Calculated properties

DFT-LDA gives the cubic Zr₂C(0 0 1) surface (9.3 Å thick film) a density of states within about 0.2 eV of the Fermi level of 0.602 states/eV per atom. HSE06 hybrid DFT predicts that a neutral Pt-on-Te antisite in Pt2BiTe3 in P-3m1 (36-atom cell) has a density of states within about 0.4 eV of the Fermi level of 0.320 states/eV per atom. MACE-MPA-0 (machine-learned potential) predicts that a Mg_{Mn} center in MnFeCo₃Ni₃ in Pmmm (1 in every 4 substituted) has a substitution energy of 0.5 eV. AM05 gives the YFeSi(1 0 0) surface in P4/nmm (6.0 Å thick film) (remark: doubtful: it includes the strain energy of another functional's geometry) a surface energy of 2.0 J/m2. r²SCAN+SOC predicts that a Sr_{Ag}⁰ center (site 3 of 3) in SrAg₆As₂ in P4/mmm (calculated in a cell of 36 atoms) has a density of states within about 0.4 eV of the Fermi level of 0.311 states/eV per atom. rSCAN predicts that the Cs₂TlSb(0 1 0) surface in P2₁/m (7.1 Å thick film) (remark: doubtful: it includes the strain energy of another functional's geometry) has a surface energy of 0.2 J/m2. r2SCAN meta-GGA predicts that the CaBi₂O₄(0 0 1) surface in C2/m (18.3 Å thick film) has a surface energy of 0.3 J/m2. HSE06 hybrid DFT gives a Fᵢ⁰ center in Ac₂ZnMnO₆ in C2/m (30-atom cell, chemical potentials of the pure elements) (remark: doubtful: it includes the strain energy of another functional's geometry) a formation energy of 1.3 eV. r²SCAN+SOC gives a Ge_{Si}⁰ center (site 2 of 2) in SnGe₃Si in Cm (calculated in a cell of 30 atoms) a density of states within about 0.4 eV of the Fermi level of 0.040 states/eV per atom. HSE06 hybrid DFT gives the (010) surface of Sr2Ni2Sn2N in C2/m (10.4 Å film) a calculated band gap of 0.0 eV. PET-OMat-S (machine-learned potential) predicts that a Rh_{Co} center (site 2 of 3) in La₂Co₃RuGe₄ in C222 (1 in every 9 substituted) has a substitution energy of -0.8 eV. HSE06 hybrid DFT gives the (110) surface of Sc3Co2Pd in P4/mmm (8.9 Å film) a density of states within about 0.2 eV of the Fermi level of 0.376 states/eV per atom, a spin polarisation near the Fermi level of 26.49 % and a largest spin moment on one atom of 1.703 μB. r²SCAN-L gives a Ga_{Al} center in ZrCuAl₂ in P4/mmm (1 in every 16 substituted) (remark: doubtful: it includes the strain energy of another functional's geometry) a substitution energy of 0.0 eV. HISS predicts that CaNi₄Ga₈ in C2/m has a density of states within about 0.4 eV of the Fermi level of 0.242 states/eV per atom. v2-sregTM predicts that Se substituting for Te (next to 3 Pb and 3 Sn) in Pb3SnTe4 in R-3m (1 in 16) (remark: doubtful: the cells may differ in a second way, such as a distortion that only some of them made, so their differences needn't come from the stated change) has a calculated widest gap near the Fermi level of 0.690 eV and a calculated gap between filled and empty levels of 0.690 eV. vdW-DF2 predicts that the (001) surface of Pt2Ag5 in C2/m (12.4 Å film) has a work function of 4.7 eV. r²SCAN+SOC predicts that a Tl_{In} center in delafossite AgInO₂ in R3̄m (1 in every 7 substituted) has a substitution energy of 2.9 eV. MS-B86bl predicts that WAlO₄ in Cmmm (remark: doubtful: the average over energy may be far from the value at the Fermi level itself, and can even change the other way) has a density of states within about 0.4 eV of the Fermi level of 0.188 states/eV per atom. r²SCAN+D3(BJ) gives a 2D sheet of Sn₂S₃Se in Cm (1L nanosheet) (remark: doubtful) an electron affinity of 5.3 eV. optB88-vdW predicts that a Mo_{Re} center in Li₅ReN₄ in Pmmn (1 in every 4 substituted) has a net spin moment of the cell of 1 μB and a largest spin moment on one atom of 0.348 μB. DFT (PBEsol) gives a Pt_{Sn}⁰ center in Pt₂GeSn in Pmmn (calculated in a cell of 32 atoms) a density of states within about 0.4 eV of the Fermi level of 0.411 states/eV per atom. r2SCAN meta-GGA gives a Cr_{Fe} center in FeRh₂Se₄ in P1̄ (1 in every 4 substituted) (remark: doubtful) a substitution energy of -0.9 eV. DFT-LDA gives a (010) film of MnIr5 (about 11 Å thick) a density of states within about 0.2 eV of the Fermi level of 1.070 states/eV per atom, a spin polarisation near the Fermi level of 8.92 % and a largest spin moment on one atom of 1.744 μB. SevenNet-l3i5 (machine-learned potential) predicts that a Co_{Cu} center (site 1 of 4) in Mg₃ZrCu₈ in P3m1 (1 in every 24 substituted) has a substitution energy of 0.4 eV. MS0 gives the PtSnS(1 0 0) surface in Pca2₁ (6.1 Å thick film) an electron affinity of 4.6 eV. DFT-LDA predicts that CaCu₂Si in R3̄m (remark: doubtful: it includes the strain energy of another functional's geometry) has a formation energy of -0.3 eV/atom. v2-sregTM predicts that the CrAs₂(1 1 0) surface in C2/m (8.8 Å thick film) (remark: doubtful) has a work function of 4.8 eV. vdW-DF3-opt1 predicts that As₂PS₆ in P3̄1m has a formation energy of -0.2 eV/atom. DFT (PBEsol) gives the Cd₄ZnS₅(112̄0) surface in R3m (6.1 Å thick film) an electron affinity of 4.1 eV. OFR2 gives a 2D sheet of AgGeSeS₂ in C2/m (thickness of 2 layers) a calculated band gap of 0.0 eV. rev-vdW-DF2 gives Sr5Au2Ga in Fmmm a density of states within about 0.4 eV of the Fermi level of 0.765 states/eV per atom. SevenNet-l3i5 (machine-learned potential) gives a neutral Al vacancy (site 1 of 2) in In4GaAl2As7 in P1 (28-atom cell, from the pure elements) a formation energy of 2.2 eV.